Calculated properties

crystal	space group	system	functional	remark	result
Ca2PtSe	P4/mmm	-	PET-MAD-S 1.6+D3(BJ) (machine-learned potential)	-	bulk modulus B0 51 GPa
uzonite (tetraarsenic pentasulfide)	-	-	r2SCAN+D3(BJ)	without LO-TO splitting	ω_max(Γ) 382 cm⁻¹
YAgSn2S4	P2/m	-1% [001] uniaxial strain	LDA	-	E_strained − E_unstrained 0.490 meV per atom; σ_uniaxial (tensile > 0) -0.720 GPa
SnCdZnO3	P-3m1	-	SevenNet-l3i5 (machine-learned potential)	-	lowest zone-centre optic mode frequency (negative when imaginary) -92.40 cm⁻¹